When carbon substituting for oxygen together with added hydrogen near the amorphous HfO₂/amorphous In₃GaZn₂O₈ interface (0.5 Å deep in a-In₃GaZn₂O₈, measured from interface 1) is calculated with hybrid DFT (HSE06) (remark: one site in one model; the passivant doesn't stay bonded at the defect), the net spin moment (charge state +5) is 0.00 μB. When V_Si near the interface of SiO₂ on the 4H polytype of SiC, (11̄00) face (on the 4H-SiC side, 5.5 Å from interface 1, site with 4 C nearest neighbors) is calculated with hybrid DFT (HSE06) (remark: one site in one model), the net spin moment (charge state -1) is 3 μB, the shortest distance across the vacancy, C-C (charge state -1) is 3.27 Å and the largest Hirshfeld spin of one atom, on C (charge state -1) is 0.49 μB.